rev-vdW-DF2 predicts that GaTlSSe (No. 186) has a mean atomic volume of 26.2 Å³/atom.